First-principles data

1. MgZnSe2 in P-4m2, Sr on Mg's site, an ordered alloy: r2SCAN+rVV10 with HSE06 band edges + a polaron self-interaction correction (remark: the host's gap may be too narrow) (0/+1) level relative to the valence band maximum 0.19 eV, (0/+1) level's depth below the conduction band minimum 2.76 eV
2. amorphous In-Ga-Zn oxide (In:Ga:Zn = 2:3:1), Ga atom (bonded to 5 O at 1.85 to 2.33 Å), defect-free, quenched sample 4: r2SCAN with semicore states (remark: such values missed their lab check; a learned potential made the glass; the sign means little, as η is near 1) ⁷¹Ga C_Q -17.2 MHz